Computed values

Formula, Symmetry, Method, ΔH_mix relative to Zn2HfO4 (C2/m) and Mg2HfO4 (C2/m) [meV atom⁻¹]
monoclinic MgZnHfO4, Cm, HSE06, 2.936